Relaxed structures from a DFT study of Ta on Al's site in GaAlSb2 (P-4m2)

They can include metastable forms and reference structures, such as a clean host or a free molecule. Learned potentials proposed many of the starting structures, and made any amorphous part.

A periodic cell (Al11Ga12Sb24Ta, charge +2), relaxed in r2SCAN+rVV10 with forces of up to 0.13 eV/Å left:
48
Lattice="-4.3383 -8.6766 -6.1288 4.3383 -8.6766 6.1288 -8.6766 4.3383 6.1288" pbc="T T T"
Al -6.548 -6.512 -3.029
Ta -2.179 -6.487 -3.025
Sb -2.179 -13.021 -1.525
Sb -6.522 -8.688 -1.533
Sb -2.177 -8.715 -1.501
Sb -6.515 -4.322 -1.536
Sb -2.163 -4.266 -1.483
Ga -4.342 -13.007 -0.004
Ga -4.408 -8.675 0.042
Ga -8.689 -4.409 -0.043
Ga -4.396 -4.343 0.036
Sb -0.019 -15.181 1.516
Sb -4.333 -10.854 1.519
Sb -0.009 -10.844 1.534
Sb -8.658 -6.527 1.515
Sb -4.323 -6.51 1.536
Sb -0.004 -6.502 1.538
Sb -8.697 -2.176 1.503
Sb -4.358 -2.163 1.519
Sb -0.022 -2.156 1.542
Al -6.508 -10.842 3.049
Al -10.833 -6.543 3.017
Al -2.178 -10.829 3.067
Al -6.501 -6.512 3.063
Al -2.168 -6.504 3.083
Al -6.502 -2.183 3.099
Al -2.195 -2.183 3.075
Sb -6.511 -13.01 4.579
Sb -6.506 -8.684 4.587
Sb -2.161 -8.681 4.609
Sb 2.154 -8.664 4.615
Sb -6.496 -4.358 4.604
Sb -2.165 -4.339 4.603
Sb -6.492 0.006 4.592
Ga -0.007 -8.675 6.139
Ga -8.67 -8.615 6.091
Ga -4.343 -8.611 6.092
Ga -4.325 -4.334 6.123
Ga -4.339 -0.023 6.131
Ga -8.667 4.288 6.088
Ga -8.623 -4.332 6.16
Ga -8.606 0.006 6.163
Sb -4.31 -6.494 7.649
Sb 0.011 -6.501 7.632
Sb -4.338 -2.183 7.651
Al -6.489 -6.459 9.146
Al -2.145 -6.509 9.187
Al -6.497 -2.168 9.184

A periodic cell (Al11Ga12Sb24Ta, atomic moments summing to 1.3 μB), relaxed in r2SCAN+rVV10 with forces of up to 0.13 eV/Å left:
48
Lattice="-4.3383 -8.6766 -6.1288 4.3383 -8.6766 6.1288 -8.6766 4.3383 6.1288" pbc="T T T"
Al -6.529 -6.509 -3.065
Ta -2.175 -6.499 -3.038
Sb -2.177 -13.019 -1.537
Sb -6.507 -8.67 -1.523
Sb -2.175 -8.735 -1.473
Sb -6.502 -4.339 -1.536
Sb -2.16 -4.27 -1.468
Ga -4.337 -13.014 0
Ga -4.361 -8.69 0.04
Ga 0.016 -8.689 0.025
Ga -8.667 -4.357 -0.02
Ga -4.354 -4.318 0.027
Sb -0.044 -15.189 1.487
Sb -4.351 -10.862 1.539
Sb 0 -10.862 1.529
Sb -8.671 -6.513 1.513
Sb -4.339 -6.5 1.528
Sb 0.002 -6.501 1.521
Sb -8.645 -2.169 1.488
Sb -4.339 -2.155 1.54
Sb 0.001 -2.148 1.536
Al -6.523 -10.852 3.07
Al -2.17 -10.846 3.065
Al -10.838 -6.519 3.054
Al -6.509 -6.503 3.064
Al -2.164 -6.495 3.06
Al 2.166 -6.507 3.058
Al -6.502 -2.168 3.079
Al -2.166 -2.162 3.077
Sb -6.511 -13.023 4.596
Sb -6.508 -8.674 4.591
Sb -2.157 -8.669 4.583
Sb 2.158 -8.673 4.593
Sb -6.507 -4.342 4.606
Sb -2.165 -4.334 4.601
Sb -6.507 0.006 4.6
Ga -8.681 -8.661 6.103
Ga -4.325 -8.663 6.101
Ga -0.002 -8.682 6.13
Ga -4.335 -4.34 6.126
Ga -4.339 -0.003 6.124
Ga -8.648 0.026 6.158
Sb -4.335 -6.509 7.64
Sb -0.009 -6.512 7.64
Sb -4.343 -2.172 7.644
Al -6.502 -6.494 9.178
Al -2.171 -6.51 9.187
Ga -4.349 -4.359 12.23

A periodic cell (Al11Ga12Sb24Ta, charge -2), relaxed in r2SCAN+rVV10 with forces of up to 0.17 eV/Å left:
48
Lattice="-4.3383 -8.6766 -6.1288 4.3383 -8.6766 6.1288 -8.6766 4.3383 6.1288" pbc="T T T"
Ta -2.701 -6.509 -3.643
Al -6.671 -6.542 -3.019
Al -2.292 -10.997 -2.929
Sb -2.291 -8.584 -1.683
Sb -2.242 -4.436 -1.699
Sb -6.422 -4.335 -1.598
Sb -6.585 -8.694 -1.483
Sb -1.942 -13.065 -1.306
Ga -8.628 -4.336 -0.197
Ga -0.116 -8.61 -0.095
Ga -0.089 -4.381 -0.092
Ga -4.348 -8.686 0.007
Ga -4.286 -4.353 -0.013
Ga -11.719 -4.364 1.039
Sb -0.619 -15.245 1.074
Sb -8.852 -2.153 1.313
Sb -4.39 -10.873 1.505
Sb -0.008 -10.772 1.461
Sb -8.841 -6.451 1.483
Sb -4.419 -6.506 1.524
Sb -0.007 -6.486 1.51
Sb -0.063 -2.257 1.535
Sb -4.417 -2.146 1.461
Al -6.662 -2.165 2.936
Al -2.169 -10.844 2.989
Al -6.638 -6.478 3.015
Al -2.201 -6.467 3.01
Al -6.563 -10.84 3.061
Al -2.255 -2.163 3.061
Al 2.056 -10.7 3.167
Al 2.108 -6.505 3.201
Sb -2.05 -8.652 4.498
Sb -6.534 -8.635 4.545
Sb -6.587 -4.298 4.533
Sb -6.589 -0.015 4.521
Sb -6.57 -13.034 4.565
Sb -2.207 -4.334 4.606
Sb 2.427 -8.635 4.797
Ga -4.248 -8.657 5.933
Ga 0.11 -8.643 6.054
Ga 0.055 -4.362 6.068
Ga -4.412 -4.335 6.116
Ga -4.453 0 6.14
Ga -7.42 -8.71 7.111
Sb -4.489 -6.541 7.606
Sb -0.141 -6.513 7.645
Sb -4.436 -2.171 7.67
Al -2.317 -6.506 9.147

A periodic cell (Al11Ga12Sb24Ta, charge -4), relaxed in r2SCAN+rVV10 with forces of up to 0.14 eV/Å left:
48
Lattice="-4.3383 -8.6766 -6.1288 4.3383 -8.6766 6.1288 -8.6766 4.3383 6.1288" pbc="T T T"
Ta -3.071 -6.515 -3.711
Al -2.35 -10.974 -3.022
Al -5.402 -6.528 -2.439
Sb -2.389 -8.583 -1.787
Sb -2.347 -4.437 -1.805
Sb -6.456 -4.298 -1.467
Sb -2.039 -13.054 -1.43
Sb -6.544 -8.711 -1.404
Ga -0.204 -8.634 -0.191
Ga -0.202 -4.377 -0.181
Ga -8.675 -4.276 -0.06
Ga -4.257 -4.215 0.014
Ga -4.305 -8.79 0.056
Ga -11.957 -4.243 0.834
Sb -0.916 -15.198 0.88
Sb -0.046 -10.797 1.379
Sb -0.073 -6.505 1.431
Sb -0.112 -2.231 1.431
Sb -8.821 -6.461 1.514
Sb -4.387 -6.485 1.464
Sb -8.965 -2.149 1.517
Sb -4.348 -10.946 1.567
Sb -4.397 -2.08 1.559
Al -2.122 -10.878 3.045
Al -6.577 -6.473 2.987
Al -2.22 -6.492 3.025
Al -6.678 -2.135 2.961
Al -6.553 -10.849 3.061
Al 2.043 -10.729 3.073
Al 2.045 -6.522 3.123
Al -2.208 -2.134 3.095
Sb -6.522 -13.053 4.537
Sb -6.463 -8.631 4.522
Sb -6.593 -4.301 4.524
Sb -6.606 0.01 4.549
Sb -2.062 -8.673 4.552
Sb -2.176 -4.338 4.61
Sb 2.325 -8.663 4.691
Ga -4.254 -8.723 6.032
Ga 0.097 -8.579 6.126
Ga 0.054 -4.464 6.146
Ga -4.403 -4.336 6.088
Ga -4.451 0.018 6.148
Ga -7.601 -8.801 6.945
Sb -4.435 -6.527 7.602
Sb -4.437 -2.173 7.659
Sb 0.13 -6.533 7.821
Al -2.201 -6.522 9.08

A periodic cell (Al11Ga12Sb24Ta, charge -3, atomic moments summing to 0.6 μB), relaxed in r2SCAN+rVV10 with forces of up to 0.13 eV/Å left:
48
Lattice="-4.3383 -8.6766 -6.1288 4.3383 -8.6766 6.1288 -8.6766 4.3383 6.1288" pbc="T T T"
Ta -3.063 -6.51 -3.714
Al -2.349 -10.953 -3.037
Al -6.253 -6.535 -2.918
Sb -2.371 -8.569 -1.779
Sb -2.331 -4.45 -1.791
Sb -6.428 -4.308 -1.489
Sb -2.013 -13.037 -1.448
Sb -6.548 -8.715 -1.423
Ga -0.182 -8.616 -0.186
Ga -0.18 -4.394 -0.174
Ga -8.633 -4.263 -0.058
Ga -4.241 -13.074 0.006
Ga -4.306 -8.726 0.039
Ga -4.249 -4.305 0.019
Sb -0.841 -15.201 0.752
Ga -11.934 -4.277 0.87
Sb -0.049 -10.79 1.368
Sb -0.07 -6.504 1.448
Sb -0.126 -2.243 1.428
Sb -8.812 -6.454 1.508
Sb -4.388 -6.502 1.525
Sb -8.976 -2.139 1.514
Sb -4.402 -2.139 1.541
Sb -4.339 -10.895 1.557
Al -2.115 -10.858 3.047
Al -6.597 -6.466 3.021
Al -6.683 -2.149 2.966
Al -6.541 -10.839 3.066
Al 2.037 -10.745 3.062
Al -2.2 -6.5 3.057
Al 2.045 -6.522 3.128
Al -2.217 -2.167 3.099
Sb -6.446 -8.631 4.539
Sb -6.568 -4.294 4.549
Sb -6.49 -13.029 4.565
Sb -2.03 -8.673 4.585
Sb -2.157 -4.353 4.642
Sb -6.586 -0.008 4.559
Sb 2.352 -8.681 4.677
Ga -4.233 -8.716 6.042
Ga 0.149 -8.641 6.129
Ga -4.38 -4.335 6.127
Ga -4.438 0.008 6.158
Ga -7.571 -8.775 6.959
Sb -4.412 -6.536 7.622
Sb -4.428 -2.169 7.681
Sb 0.076 -6.524 7.781
Al -2.212 -6.511 9.155

A periodic cell (Al11Ga12Sb24Ta, charge -1, atomic moments summing to 0.7 μB), relaxed in r2SCAN+rVV10 with forces of up to 0.12 eV/Å left:
48
Lattice="-4.3383 -8.6766 -6.1288 4.3383 -8.6766 6.1288 -8.6766 4.3383 6.1288" pbc="T T T"
Al -6.538 -6.51 -3.056
Ta -2.197 -6.489 -3.041
Sb -2.168 -13.006 -1.534
Sb -6.493 -8.667 -1.511
Sb -2.167 -8.71 -1.517
Sb -6.49 -4.339 -1.537
Sb -2.147 -4.275 -1.505
Ga -4.327 -13.008 0.007
Ga -8.673 -8.67 -0.004
Ga -4.319 -8.694 0.043
Ga -0.012 -8.708 0.021
Ga -8.659 -4.327 -0.019
Ga -4.322 -4.323 0.024
Ga 0.013 -4.308 0.025
Sb -0.056 -15.202 1.517
Sb 0.001 -10.875 1.53
Sb -8.681 -6.502 1.511
Sb -4.348 -6.498 1.542
Sb 0.007 -6.503 1.515
Sb -8.675 -2.173 1.534
Sb -4.354 -2.157 1.549
Sb -0.006 -2.148 1.54
Sb -4.353 -10.863 1.556
Al -6.528 -10.854 3.07
Al -2.162 -10.853 3.065
Al -10.843 -6.513 3.054
Al -6.519 -6.496 3.063
Al -2.157 -6.488 3.051
Al 2.163 -6.502 3.064
Al -6.516 -2.164 3.088
Al -2.172 -2.149 3.077
Sb -6.509 -13.026 4.584
Sb -6.507 -8.67 4.576
Sb -2.15 -8.664 4.564
Sb 2.167 -8.678 4.59
Sb -6.515 -4.339 4.615
Sb -2.157 -4.328 4.598
Sb -6.511 0.01 4.604
Ga -8.666 -8.689 6.112
Ga -4.316 -8.703 6.098
Ga 0.001 -8.688 6.125
Ga -4.334 -4.347 6.125
Sb -4.341 -6.524 7.627
Sb -0.015 -6.517 7.641
Sb -4.346 -2.172 7.64
Al -6.499 -6.491 9.173
Al -2.183 -6.51 9.182
Ga -4.338 -4.349 12.236

A periodic cell (Al11Ga12Sb24Ta, charge -1, atomic moments summing to 1.7 μB), relaxed in r2SCAN+rVV10 with forces of up to 0.14 eV/Å left:
48
Lattice="-4.3383 -8.6766 -6.1288 4.3383 -8.6766 6.1288 -8.6766 4.3383 6.1288" pbc="T T T"
Ta -2.245 -6.508 -3.164
Al -6.571 -6.513 -3.058
Sb -2.188 -12.998 -1.548
Sb -6.498 -8.669 -1.511
Sb -2.125 -8.647 -1.499
Sb -2.145 -4.364 -1.509
Sb -6.496 -4.35 -1.525
Ga -4.34 -13.017 0.009
Ga -0.023 -12.987 -0.028
Ga -8.678 -8.674 0.001
Ga -4.309 -8.685 0.011
Ga 0.009 -8.705 0.041
Ga -8.656 -4.343 0.001
Ga -4.313 -4.311 0.008
Ga -0.005 -4.297 0.031
Sb -0.159 -15.181 1.44
Sb -4.354 -10.857 1.538
Sb -0.002 -10.882 1.549
Sb -8.665 -6.511 1.529
Sb -4.333 -6.496 1.519
Sb 0.02 -6.497 1.51
Sb -8.599 -2.175 1.528
Sb -4.302 -2.15 1.547
Sb 0.036 -2.129 1.547
Al -2.15 -6.494 3.045
Al -6.519 -10.853 3.077
Al -2.179 -10.862 3.073
Al 2.161 -10.882 3.078
Al -10.823 -6.468 3.087
Al -6.493 -6.501 3.071
Al 2.161 -6.505 3.069
Al -6.465 -2.16 3.084
Al -2.136 -2.147 3.077
Sb -6.508 -13.023 4.609
Sb -6.508 -8.675 4.601
Sb -2.154 -8.667 4.575
Sb 2.156 -8.69 4.58
Sb -6.511 -4.336 4.612
Sb -2.162 -4.332 4.597
Sb -6.519 0.005 4.616
Ga -4.314 -8.693 6.113
Ga 0.002 -8.683 6.131
Ga 4.319 -8.697 6.102
Ga -4.337 -4.347 6.127
Sb -4.361 -6.52 7.639
Sb -0.051 -6.515 7.649
Sb -4.344 -2.175 7.65
Al -2.207 -6.513 9.199

A periodic cell (Al11Ga12Sb24Ta, charge +1, atomic moments summing to 0.7 μB), relaxed in r2SCAN+rVV10 with forces of up to 0.12 eV/Å left:
48
Lattice="-4.3383 -8.6766 -6.1288 4.3383 -8.6766 6.1288 -8.6766 4.3383 6.1288" pbc="T T T"
Al -6.512 -6.512 -3.051
Ta -2.158 -6.497 -3.028
Sb -2.168 -13.008 -1.538
Sb -6.51 -8.679 -1.532
Sb -2.165 -8.721 -1.468
Sb -6.506 -4.332 -1.545
Sb -2.17 -4.274 -1.464
Ga -4.329 -13.004 -0.006
Ga -4.382 -8.678 0.039
Ga -8.68 -4.389 -0.047
Ga -4.382 -4.326 0.03
Sb -0.002 -15.173 1.485
Sb -4.337 -10.854 1.529
Sb 0.009 -10.848 1.531
Sb -8.663 -6.521 1.504
Sb -4.328 -6.5 1.531
Sb 0.012 -6.496 1.526
Sb -8.676 -2.18 1.46
Sb -4.364 -2.156 1.531
Sb -0.016 -2.15 1.546
Al -10.83 -6.518 3.027
Al -6.511 -10.848 3.058
Al -2.166 -10.838 3.06
Al -6.504 -6.505 3.055
Al -2.156 -6.497 3.063
Al -6.521 -2.174 3.09
Al -2.191 -2.174 3.076
Sb -6.514 -13.024 4.577
Sb -6.501 -8.675 4.581
Sb -2.15 -8.672 4.584
Sb 2.163 -8.674 4.601
Sb -6.498 -4.351 4.601
Sb -2.157 -4.338 4.6
Sb -6.504 0.008 4.593
Ga 0 -8.68 6.127
Ga -8.667 -8.628 6.091
Ga -4.325 -8.639 6.085
Ga -4.325 -4.34 6.119
Ga -4.34 -0.015 6.119
Ga -8.632 -4.339 6.159
Ga -8.631 0.024 6.16
Sb -4.312 -6.506 7.636
Sb 0.026 -6.505 7.627
Sb -4.333 -2.179 7.64
Al -6.482 -6.486 9.157
Al -2.143 -6.513 9.174
Al -6.493 -2.165 9.184
Ga -4.335 -4.373 12.225

A periodic cell (Al11Ga12Sb24Ta, charge -1, atomic moments summing to 0.6 μB), relaxed in r2SCAN+rVV10 with forces of up to 0.20 eV/Å left:
48
Lattice="-4.3383 -8.6766 -6.1288 4.3383 -8.6766 6.1288 -8.6766 4.3383 6.1288" pbc="T T T"
Ga -4.26 -8.594 -5.973
Sb -4.059 -6.624 -4.16
Al -2.13 -10.807 -2.992
Al -6.473 -6.505 -3.005
Sb -2.129 -8.423 -1.812
Sb -2.114 -4.442 -1.67
Sb -2.114 -13.034 -1.469
Sb -6.468 -8.71 -1.51
Sb -6.533 -4.348 -1.452
Ga -4.185 -8.681 -0.106
Ga -4.256 -4.372 -0.073
Ga -4.307 -13.041 0.034
Ga -8.622 -8.728 0.038
Ga 0.023 -13.199 0.092
Ga -8.702 -4.312 0.105
Sb -4.262 -10.835 1.492
Sb 0.013 -6.575 1.515
Sb -4.288 -6.533 1.486
Sb -4.334 -2.231 1.52
Sb 0.037 -2.22 1.539
Sb 0.081 -10.839 1.577
Sb -8.657 -6.554 1.551
Sb -8.946 -2.328 1.878
Al -6.448 -6.507 3.038
Al -6.534 -2.186 3.049
Al -6.436 -10.902 3.054
Al -2.126 -10.911 3.095
Al -2.159 -6.542 3.077
Al -2.152 -2.194 3.068
Al 2.24 -10.761 3.201
Sb -6.524 -8.703 4.522
Sb -6.488 -13.026 4.639
Sb -2.165 -8.726 4.647
Sb -6.488 -4.361 4.588
Sb -2.128 -4.371 4.613
Sb -6.46 -0.054 4.643
Sb 2.22 -8.607 4.735
Ga -8.743 -4.381 6.012
Ga -4.33 -4.393 6.112
Ga -8.683 -0.035 6.106
Ga -4.329 -8.858 6.16
Ga 0.006 -8.703 6.196
Ta -6.48 -8.838 7.742
Sb -4.316 -6.543 7.696
Sb 0.02 -6.525 7.702
Sb -4.296 -2.239 7.669
Al -6.481 -2.18 9.201
Al -2.146 -6.543 9.277

A periodic cell (Al11Ga12Sb24Ta, charge -3, atomic moments summing to 0.6 μB), relaxed in r2SCAN+rVV10 with forces of up to 0.16 eV/Å left:
48
Lattice="-4.3383 -8.6766 -6.1288 4.3383 -8.6766 6.1288 -8.6766 4.3383 6.1288" pbc="T T T"
Ta -3.107 -6.505 -3.722
Al -2.355 -10.942 -3.045
Al -6.094 -6.542 -2.878
Sb -2.386 -8.562 -1.783
Sb -2.35 -4.45 -1.796
Sb -2.021 -13.031 -1.457
Sb -6.421 -4.309 -1.471
Sb -6.542 -8.718 -1.403
Ga -0.192 -8.607 -0.192
Ga -0.195 -4.39 -0.183
Ga -8.636 -4.263 -0.056
Ga -4.228 -13.089 0.037
Ga -4.248 -4.295 0.037
Ga -4.301 -8.731 0.055
Sb -0.856 -15.181 0.705
Ga -11.958 -4.275 0.862
Sb -0.041 -10.778 1.37
Sb -0.073 -6.497 1.445
Sb -0.138 -2.243 1.427
Sb -8.814 -6.452 1.51
Sb -4.382 -6.501 1.536
Sb -8.988 -2.143 1.523
Sb -4.318 -10.895 1.576
Sb -4.395 -2.134 1.561
Al -6.597 -6.466 3.022
Al -6.688 -2.149 2.969
Al -2.093 -10.858 3.068
Al -6.535 -10.842 3.068
Al 2.054 -10.746 3.058
Al -2.194 -6.503 3.069
Al 2.045 -6.519 3.119
Al -2.212 -2.17 3.122
Sb -6.437 -8.631 4.539
Sb -6.49 -13.032 4.567
Sb -2.018 -8.673 4.604
Sb -6.572 -4.295 4.551
Sb -6.592 -0.009 4.562
Sb 2.351 -8.676 4.672
Sb -2.144 -4.358 4.658
Ga -4.231 -8.72 6.049
Ga -4.379 -4.339 6.126
Ga 0.163 -8.633 6.15
Ga -4.444 0.011 6.159
Ga -7.575 -8.766 6.953
Sb -4.389 -6.537 7.626
Sb -4.423 -2.169 7.678
Sb 0.145 -6.533 7.821
Al -2.177 -6.515 9.154

A periodic cell (Al23Ga24Sb48Ta, charge +2), relaxed in r2SCAN+rVV10:
96
Lattice="8.6766 0 -12.2576 4.3383 13.0149 -6.1288 8.6766 4.3383 12.2576" pbc="T T T"
Sb 10.846 8.675 -13.787
Sb 10.823 13.005 -13.785
Sb 15.18 12.996 -13.741
Ga 13.011 8.683 -12.274
Ga 12.936 13.013 -12.212
Sb 8.668 2.17 -10.768
Sb 8.666 6.524 -10.733
Sb 13.034 6.523 -10.732
Sb 8.676 10.843 -10.739
Sb 13.021 10.831 -10.724
Sb 17.357 15.192 -10.711
Ta 10.845 2.163 -9.193
Al 10.848 6.541 -9.23
Al 10.835 10.839 -9.197
Al 15.188 10.852 -9.182
Al 15.189 15.184 -9.172
Sb 6.49 4.348 -7.661
Sb 6.505 8.677 -7.653
Sb 15.194 8.68 -7.653
Sb 6.505 13.014 -7.679
Sb 10.862 13.014 -7.651
Sb 10.845 4.353 -7.624
Sb 10.854 8.672 -7.642
Sb 15.188 13.015 -7.645
Ga 8.67 12.938 -6.175
Ga 8.603 4.33 -6.087
Ga 13.087 4.343 -6.09
Ga 8.672 8.663 -6.142
Ga 13.032 8.682 -6.135
Ga 13.025 13.008 -6.119
Ga 17.355 13.012 -6.126
Sb 4.334 2.17 -4.618
Sb 8.677 2.167 -4.58
Sb 4.338 6.506 -4.611
Sb 8.684 6.512 -4.597
Sb 13.007 6.523 -4.602
Sb 4.322 10.829 -4.601
Sb 8.692 10.822 -4.6
Sb 13.024 10.84 -4.605
Sb 17.35 10.845 -4.611
Sb 13.005 15.182 -4.613
Sb 17.337 15.175 -4.605
Al 6.486 2.169 -3.064
Al 6.497 6.51 -3.069
Al 10.847 6.5 -3.051
Al 15.193 6.504 -3.075
Al 6.506 10.817 -3.099
Al 10.862 10.832 -3.064
Al 15.193 10.851 -3.065
Al 19.519 10.857 -3.081
Al 15.172 15.185 -3.059
Al 19.502 15.177 -3.068
Al 10.872 15.182 -3.031
Sb 2.167 4.339 -1.548
Sb 6.523 4.337 -1.523
Sb 10.848 4.336 -1.513
Sb 15.167 4.347 -1.524
Sb 6.518 8.681 -1.518
Sb 10.853 8.672 -1.523
Sb 15.167 8.67 -1.532
Sb 10.861 13.001 -1.528
Sb 15.183 13.015 -1.526
Ga 8.684 4.343 0.012
Ga 13.011 4.328 0.013
Ga 4.331 4.404 -0.045
Ga 8.691 8.673 -0.003
Ga 13.014 8.679 0.008
Ga 17.352 8.744 -0.047
Ga 8.746 13.022 0.045
Ga 13.027 13.013 0.005
Ga 17.355 13.025 -0.016
Sb 4.35 2.164 1.486
Sb 8.692 6.512 1.523
Sb 13.02 6.505 1.514
Sb 8.67 10.834 1.524
Sb 13.009 10.848 1.521
Sb 13.013 15.181 1.518
Al 6.529 6.522 3.062
Al 10.857 6.512 3.069
Al 15.156 6.506 3.092
Al 10.848 10.854 3.063
Al 15.172 10.855 3.061
Al 10.865 15.181 3.076
Al 15.181 15.169 3.052
Sb 10.84 4.341 4.599
Sb 6.526 4.352 4.596
Sb 10.841 8.682 4.596
Sb 10.842 13.014 4.608
Ga 8.688 4.336 6.135
Ga 12.994 4.335 6.132
Ga 8.684 8.68 6.127
Ga 12.998 8.679 6.127
Ga 13.013 13.005 6.119
Ga 13.017 17.283 6.084
Sb 8.675 6.508 7.641
Al 10.842 6.508 9.173

A periodic cell (Al23Ga24Sb48Ta, atomic moments summing to 1.3 μB), relaxed in r2SCAN+rVV10:
96
Lattice="8.6766 0 -12.2576 4.3383 13.0149 -6.1288 8.6766 4.3383 12.2576" pbc="T T T"
Al 10.853 10.848 -15.319
Sb 10.852 8.678 -13.78
Sb 10.848 13.015 -13.777
Sb 15.182 12.973 -13.747
Ga 8.683 8.676 -12.257
Ga 13.018 8.676 -12.253
Ga 8.681 13.014 -12.254
Ga 13.002 13.007 -12.231
Sb 8.634 2.172 -10.769
Sb 8.679 6.511 -10.733
Sb 13.017 6.509 -10.732
Sb 8.677 10.844 -10.735
Sb 13.013 10.836 -10.721
Sb 17.352 15.185 -10.731
Ta 10.844 2.175 -9.189
Al 6.512 6.51 -9.19
Al 10.847 6.532 -9.195
Al 6.509 10.847 -9.193
Al 10.843 10.845 -9.194
Al 15.187 10.847 -9.187
Sb 6.511 4.341 -7.65
Sb 6.513 8.679 -7.65
Sb 6.511 13.015 -7.654
Sb 10.857 13.012 -7.661
Sb 10.846 4.387 -7.615
Sb 10.848 8.689 -7.646
Sb 15.185 8.678 -7.647
Sb 15.188 13.018 -7.649
Ga 4.344 4.337 -6.127
Ga 8.663 4.349 -6.102
Ga 13.03 4.352 -6.106
Ga 4.345 8.674 -6.127
Ga 8.68 8.677 -6.126
Ga 13.018 8.678 -6.125
Ga 8.69 13.003 -6.144
Ga 13.019 13.018 -6.129
Ga 17.358 13.013 -6.128
Sb 4.341 2.169 -4.605
Sb 8.676 2.17 -4.597
Sb 4.34 6.506 -4.606
Sb 8.676 6.52 -4.593
Sb 13.022 6.519 -4.589
Sb 4.34 10.844 -4.608
Sb 8.681 10.844 -4.604
Sb 17.354 10.847 -4.603
Sb 13.013 10.851 -4.608
Sb 13.032 15.186 -4.603
Sb 17.361 15.181 -4.603
Al 2.174 2.17 -3.063
Al 6.507 2.171 -3.063
Al 10.847 2.173 -3.059
Al 2.172 6.511 -3.065
Al 6.506 6.513 -3.064
Al 10.847 6.512 -3.056
Al 15.191 6.515 -3.056
Al 6.509 10.827 -3.069
Al 10.846 10.849 -3.062
Al 15.181 10.858 -3.069
Al 10.869 15.186 -3.056
Al 15.195 15.188 -3.058
Sb 2.174 4.342 -1.528
Sb 6.52 4.345 -1.533
Sb 10.848 4.342 -1.518
Sb 15.174 4.334 -1.534
Sb 6.507 8.67 -1.519
Sb 10.847 8.682 -1.518
Sb 15.177 8.691 -1.53
Sb 10.847 13.014 -1.517
Sb 15.189 13.019 -1.519
Ga 8.679 4.339 0.004
Ga 13.017 4.336 0.006
Ga 4.353 4.356 -0.019
Ga 8.677 8.675 0.004
Ga 13.016 8.676 0.007
Ga 17.349 8.696 -0.02
Ga 8.687 13.005 0.023
Ga 13.018 13.012 0.002
Sb 4.383 2.173 1.493
Sb 8.673 6.507 1.528
Sb 13.001 6.506 1.528
Sb 8.686 10.835 1.539
Sb 13.019 10.846 1.528
Sb 13.016 15.181 1.523
Al 6.506 6.511 3.069
Al 10.837 6.508 3.073
Al 15.165 6.509 3.07
Al 10.854 10.843 3.075
Al 10.845 15.178 3.061
Sb 6.51 4.343 4.611
Sb 10.848 4.34 4.613
Sb 10.849 8.676 4.615
Sb 10.852 13.015 4.61
Ga 8.678 4.337 6.134
Ga 8.678 8.676 6.135
Ga 13.005 17.339 6.108
Sb 8.679 6.507 7.657

A periodic cell (Al23Ga24Sb48Ta, charge +1, atomic moments summing to 0.7 μB), relaxed in r2SCAN+rVV10:
96
Lattice="8.6766 0 -12.2576 4.3383 13.0149 -6.1288 8.6766 4.3383 12.2576" pbc="T T T"
Sb 10.847 8.678 -13.78
Sb 10.837 13.008 -13.779
Sb 15.188 12.991 -13.72
Ga 8.679 8.682 -12.263
Ga 13.013 8.685 -12.261
Ga 12.971 13.015 -12.219
Sb 8.661 2.174 -10.788
Sb 8.674 6.518 -10.731
Sb 13.028 6.514 -10.738
Sb 8.678 10.844 -10.738
Sb 13.016 10.839 -10.721
Sb 17.356 15.189 -10.711
Al 6.499 2.168 -9.17
Ta 10.846 2.171 -9.181
Al 10.851 6.527 -9.215
Al 10.84 10.831 -9.197
Al 15.183 10.849 -9.179
Sb 6.501 4.348 -7.658
Sb 6.508 8.68 -7.651
Sb 6.503 13.007 -7.674
Sb 10.859 13.004 -7.662
Sb 10.849 4.369 -7.592
Sb 10.848 8.669 -7.638
Sb 15.188 8.678 -7.645
Sb 15.183 13.017 -7.644
Ga 8.678 12.969 -6.17
Ga 4.335 4.338 -6.127
Ga 8.632 4.343 -6.093
Ga 13.064 4.349 -6.087
Ga 4.342 8.67 -6.13
Ga 8.672 8.669 -6.13
Ga 13.022 8.678 -6.125
Ga 13.015 13.016 -6.122
Ga 17.353 13.016 -6.125
Sb 4.337 2.169 -4.61
Sb 8.67 2.172 -4.583
Sb 4.339 6.507 -4.607
Sb 8.682 6.517 -4.591
Sb 13.011 6.522 -4.587
Sb 4.326 10.838 -4.604
Sb 8.685 10.838 -4.606
Sb 13.014 10.848 -4.608
Sb 17.348 10.846 -4.611
Sb 12.999 15.184 -4.6
Sb 17.343 15.182 -4.603
Al 6.492 2.171 -3.059
Al 6.502 6.526 -3.068
Al 15.19 6.511 -3.062
Al 6.506 10.836 -3.088
Al 10.852 10.842 -3.063
Al 15.184 10.857 -3.07
Al 19.518 10.86 -3.078
Al 15.175 15.185 -3.059
Al 19.51 15.181 -3.063
Al 10.844 2.172 -3.048
Al 10.845 6.509 -3.045
Al 10.846 15.185 -3.036
Sb 2.168 4.347 -1.548
Sb 10.844 4.34 -1.511
Sb 15.169 4.337 -1.533
Sb 6.524 4.352 -1.535
Sb 6.513 8.691 -1.514
Sb 10.848 8.683 -1.514
Sb 15.173 8.686 -1.535
Sb 10.853 13.007 -1.52
Sb 15.184 13.017 -1.523
Ga 8.676 4.34 0.011
Ga 13.015 4.335 0.009
Ga 4.341 4.382 -0.043
Ga 8.683 8.678 0.008
Ga 13.019 8.677 0.006
Ga 17.351 8.726 -0.038
Ga 8.722 13.012 0.046
Ga 13.023 13.011 0.002
Sb 4.351 2.169 1.465
Sb 8.684 6.509 1.528
Sb 13.024 6.507 1.525
Sb 8.677 10.835 1.544
Sb 13.012 10.845 1.524
Sb 13.012 15.181 1.516
Al 6.517 6.518 3.066
Al 10.854 6.511 3.071
Al 10.853 10.851 3.074
Al 15.179 10.856 3.063
Al 10.858 15.177 3.07
Al 15.182 15.173 3.05
Sb 10.846 4.34 4.603
Sb 6.518 4.35 4.607
Sb 10.849 8.68 4.606
Sb 10.845 13.017 4.615
Ga 8.686 4.338 6.133
Ga 13.007 4.337 6.131
Ga 8.682 8.676 6.131
Ga 13.007 17.311 6.093
Sb 8.673 6.508 7.651
Al 10.844 6.507 9.183
